Computed values

When BaMoO4 (I41/a) is measured, the static permittivity is 9.3 (ceramic, microwave frequency). With r2SCANh, we obtain for tetragonal BaMoO4 a static dielectric constant ε_0 of 9.2.